Compound  Space group  Theory  Shear elastic modulus [GPa]  Modulus of elasticity [GPa]
BaBe(PO4)F  Cc  DFT (r2SCAN)  42  106